DFT results

Q: What does r2SCAN give for FePd5 [P-62m]?
A: The magnetisation is 0.67 T and the spin polarisation at Fermi level is -56 %.

Q: What does r2SCAN+U+rVV10 give for Rb2FeI4 [P2_1, no. 4]?
A: The volume is 43 Å³ per atom.

Q: What does r2SCAN+rVV10 give for TiNb2Te2Se4 [Cm, no. 8]?
A: The band centre from the Fermi level (filled shells, Te 5p) is -2.60 eV, the electrons per atom (filled shells, Se 4p) is 4.3 and the band centre from the Fermi level (filled shells, Se 4p) is -3.04 eV.

Task: estimate the r2SCAN result for Fe2WAl [Fm-3m, no. 225].
Answer: states at the Fermi level 0.36 per eV per atom

Q: What does r2SCAN give for YNiC [P4_2/mmc, no. 131]?
A: The plasma frequency is 3.65 eV, the rms Fermi velocity is 4.61 ×10⁵ m/s, the resistivity times mean free path is 17.9 ×10⁻¹⁶ Ω m², the lowest plasma frequency is 1.11 eV, the highest plasma frequency is 4.40 eV and the resistivity times mean free path along best axis is 12.4 ×10⁻¹⁶ Ω m².

Q: What does r2SCAN give for VMo5 [Cmmm, no. 65]?
A: The volume is 15 Å³ per atom.

Task: estimate the r2SCAN+rVV10 result for K3Tl3AgBr8 [C2/m, no. 12].
Answer: electron density of states mass 5.9 m_e, effective density of conduction states at 300 K 3.6e+20 per cm³, distance to the next conduction band of its spin 3.63 eV, hole mass 2.0 m_e, hole density of states mass 2.0 m_e and effective density of valence states at 300 K 7.1e+19 per cm³

Q: What does r2SCAN give for Ba3In2 [C2/c, no. 15]?
A: The interband ε2 (0.5 eV) is 30, the interband ε2 (0.75 eV) is 30, the interband ε2 (1 eV) is 33, the interband ε2 (1.25 eV) is 25, the interband ε2 (1.5 eV) is 15 and the interband ε2 (2 eV) is 11.

Q: What does r2SCAN give for Ca3Pd2Sn3 [C2/m]?
A: The states at the Fermi level is 0.44 per eV per atom.

Q: What does r2SCAN give for Sr2RuN2 [I4/mmm]?
A: The elastic constant (C11) is 113 GPa, the elastic constant (C12) is 45.8 GPa, the elastic constant (C13) is 44.0 GPa, the elastic constant (C33) is 181 GPa, the elastic constant (C44) is 30.0 GPa and the elastic constant (C66) is 52.7 GPa.

Task: estimate the r2SCAN+rVV10 result for Y3PdTe2 [C2/m, no. 12].
Answer: unscreened plasma energy of free electrons 2.01 eV, least unscreened plasma energy over polarisations 1.85 eV, lowest plasmon 14.38 eV, sunlight absorbed by an opaque piece 59 %, daylight through a 10 nm film 55 % and width of hyperbolic range 0.00 eV

Q: What does r2SCAN give for YScCu [Pnma, no. 62]?
A: The unscreened plasma energy of free electrons is 1.99 eV, the least unscreened plasma energy over polarisations is 1.51 eV, the lowest plasmon is 6.71 eV, the plasmonic quality −ε1/ε2 at 633 nm is 0.13, the sunlight absorbed by an opaque piece is 46 % and the daylight through a 10 nm film is 32 %.

Task: estimate the r2SCAN result for CaY2CBi [P4/mmm, no. 123].
Answer: absorption of a small sphere in water (400 to 700 nm) 12 μm²/μm³ and absorption of a small sphere in water (700 to 1350 nm) 11 μm²/μm³

Task: estimate the r2SCAN result for BaNb7O9 [P4/mmm, no. 123].
Answer: states at the Fermi level 0.21 per eV per atom

Task: estimate the r2SCAN result for K2CeUN4 [P2/m].
Answer: electrons per atom (filled shells, K 3p) 6.0, band centre from the valence band top (filled shells, K 3p) -14.17 eV, electrons per atom (filled shells, Ce 5d) 1.7, band centre from the valence band top (filled shells, Ce 5d) -2.25 eV, electrons per atom (filled shells, Ce 4f) 1.0 and band centre from the valence band top (filled shells, Ce 4f) -0.94 eV

Task: estimate the r2SCAN result for Cu2Ag4Au5 [Pbam].
Answer: states at Fermi level with spin-orbit coupling 0.26 per eV per atom